DFT results

At the DFT-LDA level, a free-standing 2D crystal of ordered Mg0.5Cd0.5I1.25Cl0.75 (strained +2% along both in-plane axes) shows an IP of 6.31 eV.